First-principles data

crystal & space group & system & method & remark & result \\
\hline
Th2B2C3 & Pnnm & - & r²SCAN with spin–orbit coupling & The undoped crystal's own electrons and holes change the coefficient by 10 μV/K or more up to 10²¹ per cm³ at 300 K, up to 10²¹ at 600 K and up to 10²¹ at 900 K, and the second set's often at heavier doping and lower temperature too. Those values, of which some even have their sign reversed, hang on the overlap, and on giving electrons and holes the same relaxation time. r2SCAN can close a real gap. HSE06 gives these bands no gap & intrinsic c-axis conductivity per unit relaxation time (σ$_{c}$/τ) at T = 300 K 140 ×10¹⁸ per Ω m s; intrinsic c-axis conductivity per unit relaxation time (σ$_{c}$/τ) at T = 600 K 140 ×10¹⁸ per Ω m s; intrinsic c-axis conductivity per unit relaxation time (σ$_{c}$/τ) at T = 900 K 150 ×10¹⁸ per Ω m s \\
InAlO2 & R-3m & electrons & r²SCAN with spin–orbit coupling & The undoped crystal's own electrons and holes change the coefficient by 10 μV/K or more up to 10¹⁸ per cm³ at 300 K, up to 10¹⁹ at 600 K and up to 10²⁰ at 900 K, and the second set's often at heavier doping and lower temperature too. Those values, of which some even have their sign reversed, hang on the gap, and on giving electrons and holes the same relaxation time. r2SCAN usually makes a gap too narrow. HSE06 gives these bands a gap of 0.38 eV & largest ratio of power factor to scattering time at 300 K 30 ×10¹⁰ W/(m K² s); largest ratio of power factor to scattering time at 600 K 82 ×10¹⁰ W/(m K² s); largest ratio of power factor to scattering time at 900 K 150 ×10¹⁰ W/(m K² s) \\
Er$_{2}$Mn$_{2}$O$_{7}$ pyrochlore & - & temp. 300 K & r²SCAN+U & - & lattice component of thermal conductivity (κ$_{l}$) 4.9 W/m·K; lattice thermal conductivity without isotope scattering 4.9 W/m·K; κ$_{lat}$ (grain size 100 nm) 3.1 W/m·K; lattice contribution to the thermal diffusivity 1.7 mm²/s; isochoric heat capacity per unit volume 2.85 MJ/(m³ K); anharmonic linewidth/frequency (heat-capacity-weighted, %) 2.5 \\
Ca$_{2}$ZnSb$_{2}$ & Cmc2$_{1}$ & - & HSE06 with spin–orbit coupling & - & thermopower S (undoped, c direction, 300 K) 593 μV K⁻¹; thermopower S (undoped, c direction, 600 K) 299 μV K⁻¹; thermopower S (undoped, c direction, 900 K) 203 μV K⁻¹ \\
Mg(BF$_{4}$)F & C2/c & p-type conduction & HSE06 with spin–orbit coupling & The holes are so heavy that they may hop rather than move in bands, which the calculation assumes & S (900 K, doping 1e+18 cm⁻³) 915 μV K⁻¹; S (900 K, doping 1e+19 cm⁻³) 717 μV K⁻¹; S (900 K, doping 1e+20 cm⁻³) 518 μV K⁻¹; S (900 K, doping 1e+21 cm⁻³) 319 μV K⁻¹ \\
PdRhF$_{6}$ & P2$_{1}$/c & - & r2SCAN & without LO-TO splitting & highest Γ-point phonon frequency 553 cm^-1 \\
Mn$_{2}$(PO$_{4}$)Cl & Pna2$_{1}$ & - & r²SCAN+U & without LO-TO splitting & highest Γ-point phonon frequency 1082 cm^-1 \\
Zr5InPb3 & P63/mcm & - & r2SCAN & - & Zr phonon band center 146 cm^-1; In phonon band center 141 cm^-1; Pb phonon band center 94 cm^-1 \\
BaCa$_{2}$MgSi$_{2}$O$_{8}$ & P$\bar{3}$ & electrons in the conduction band & r²SCAN with spin–orbit coupling & - & S (600 K, doping 1e+18 cm⁻³) -475 μV K⁻¹; S (600 K, doping 1e+19 cm⁻³) -280 μV K⁻¹; S (600 K, doping 1e+20 cm⁻³) -105 μV K⁻¹ \\
BaYCuS3 & Cmcm & at 300 K & r2SCAN & - & median heat-carrier MFP 16 nm; median v$_{g}$ of heat-carrying phonons 2.2 km/s; κ-weighted median phonon relaxation time 8.8 ps \\
tetragonal trinickel phosphide & - & - & r2SCAN & - & Ni phonon band center 191 cm^-1; P phonon band center 336 cm^-1 \\
SrHfSiO$_{5}$ & C2/c & electrons in the conduction band & r²SCAN with spin–orbit coupling & - & S (300 K, doping 1e+18 cm⁻³) -468 μV K⁻¹; S (300 K, doping 1e+19 cm⁻³) -274 μV K⁻¹; S (300 K, doping 1e+20 cm⁻³) -110 μV K⁻¹; S (300 K, doping 1e+21 cm⁻³) -42 μV K⁻¹ \\
hexagonal gallium(III) nitride & - & - & r2SCAN & - & hole Fröhlich polaron binding energy 103 meV; large-polaron binding energy for electrons 40 meV \\
Cu$_{2}$VO$_{3}$(PO$_{4}$) & Cm & - & r2SCAN & - & nearest-neighbour P–O distance 1.52 Å; nearest-neighbour V–O distance 1.67 Å; nearest-neighbour Cu–O distance 1.88 Å \\
MnPt$_{3}$O$_{8}$ & R$\bar{3}$m & temp. 300 K & r²SCAN+rVV10 & - & third-order anharmonic force in classically sampled thermal configurations as a percent of the harmonic force 12; 100 × τ$_{4ph}$⁻¹/τ$_{total}$⁻¹ for heat-carrying modes 3; percentage contribution of tunneling to thermal conductivity 0.00 \\
La$_{3}$Mg$_{2}$Sb$_{3}$O$_{14}$ & R$\bar{3}$m & p-type conduction & HSE06 with spin–orbit coupling & - & largest ratio of power factor to scattering time at 300 K 14 ×10¹⁰ W/(m K² s); largest ratio of power factor to scattering time at 600 K 24 ×10¹⁰ W/(m K² s); largest ratio of power factor to scattering time at 900 K 25 ×10¹⁰ W/(m K² s) \\